Computed values

r2SCAN meta-GGA predicts that Ti6MnGe [Pmmn] has a largest atomic moment of 0.62 μB, a magnetisation of 0.00 T, a size of the spin polarisation at Fermi level of 0.00 % and a lead of parallel spins over the best other order of -15 meV per magnetic atom.